DFT results

Calculations on the recoil ejection of HCl from the surface of initially clean m-HfO₂(1̄11) carrying 10.7 added HCl per nm² (1.31 nm² cell at 0 K, HCl (no covalent bonds to the surface, Cl 2.95 Å under the highest atom) kicked as a whole along the outward normal) with HSE06 on r2SCAN geometries (remark: not checked against measurements) yield a frozen-atom removal energy (to take neutral HCl far away with every atom frozen) of 0.28 eV. With r2SCAN, we obtain for the recoil ejection of SiI from the surface of Si(111), with one H on each top Si atom, then modified (H replaced by I: 0.9 per nm²) (kick along the outward normal to the group SiI as a whole, which has 3 Si-Si bonds to the surface and whose Si lies 2.49 Å below the highest atom, 1.15 nm² cell at 0 K) (remark: this method missed its lab check on differences between elements' cohesive energies) a frozen-atom removal energy (to take neutral SiI far away with every atom frozen) of 6.33 eV. With r2SCAN+rVV10 on r2SCAN geometries, we obtain for the recoil ejection of Mo from the surface of N/Mo(100) at a coverage of 1.3 atoms/nm² (surface-normal outward recoil, Mo with 9 Mo-Mo / 1 Mo-N bonds to the surface, 0.60 Å below the topmost atom, lateral cell 0.79 nm², 0 K) (remark: the same calculation in r2SCAN missed its lab check on differences between elements' cohesive energies; r2SCAN probably overstates the slab's magnetism) a frozen-atom removal energy (to take neutral Mo far away with every atom frozen) of 6.90 eV. Calculations on the recoil ejection of F from the surface of fluorinated (0001) surface of α-Al₂O₃ with 15.3 bridging F per nm² (recoil of the topmost F atom (2 F-Al bonds to the surface) at 25° to the outward normal, random open azimuth, 1.37 nm² supercell at 0 K) with RPBE on r2SCAN geometries (remark: not checked against measurements) yield a frozen-atom removal energy (to take neutral F far away with every atom frozen) of 7.18 eV. With r2SCAN, we obtain for the recoil ejection of CuO from the surface of O/Cu(111) at a coverage of 9.1 atoms/nm² (whole-group outward normal kick of CuO (shared ligands counted), surface bonds 6 Cu-Cu + 1 Cu-O + 2 O-Cu, Cu depth 0.75 Å below the highest atom, 0.66 nm² cell at 0 K) (remark: this method missed its lab check on differences between elements' cohesive energies) a frozen-atom removal energy (to take neutral CuO far away with every atom frozen) of 7.71 eV.